- Ni2Co3Cu3Al2 [Pm]: r²SCAN E_f 0.0 eV atom⁻¹
- AgAuS [P1], P1 order with 62% unlike pairs: r2SCAN+D3(BJ) density 8.267 g/cm³, nearest-neighbor distance averaged over all atoms 2.326 Å, cell parameter a 5.122 Å, b lattice parameter 5.694 Å, unit-cell parameter c 10.08 Å; vs lab value: AgAuS (petrovskaite): density 9.44 g/cm³ (X-ray density)
- MgCdRh8Zn4Si2 [I4/mmm], applied [001]–[100] shear of +1.5%: HSE electronic DOS in a window of about ±0.4 eV centered on the Fermi energy 0.249 states/eV per atom, strain energy 0.995 meV per atom, shear stress 1.540 GPa
- AgAu3Bi4O8 [R-3m]: r2SCAN+D3(BJ) calculated lowest direct band-gap energy E_dir 0.837 eV